Computed values

## α-GaN, Li substituting for Ga, S = 1/2 center, net charge -1, symmetry ~C3v
PBEsol on HSE06 geometries results
net unpaired spin on all gallium atoms combined: 0.00 electrons
net unpaired spin on all lithium atoms combined: 0.01 electrons
net unpaired spin on all nitrogen atoms combined: 0.98 electrons

## InGaZnO4 (P2/m, No. 10), vacancy–Hf complex (V(Ga)–Hf(In)), ordered rows of Ga and Zn, -1 charge state, total spin 1/2, at the In site 6-fold coordinated by O (average 2.19 Å), near-C1 symmetry
DD-PBE0 on HSE06 geometries results
net unpaired spin on all gallium atoms combined: -0.01 electrons
net unpaired spin on all hafnium atoms combined: 0.00 electrons
net unpaired spin on all indium atoms combined: 0.00 electrons
net unpaired spin on all oxygen atoms combined: 0.99 electrons
net unpaired spin on all zinc atoms combined: 0.01 electrons

## monoclinic Ga2O3, Zn substituting for Ga, charge +1, spin 1, on the Ga site with 4 O at a mean 1.84 Å, about Cs symmetry
r2SCAN on HSE06 geometries results
net unpaired spin on all gallium atoms combined: -0.05 electrons
net unpaired spin on all oxygen atoms combined: 2.03 electrons
net unpaired spin on all zinc atoms combined: 0.02 electrons